r²SCAN gives LuTi2AlGa3 (space group Fmm2) a mean bond length at the Al site for 9-fold coordination of 2.781 Å.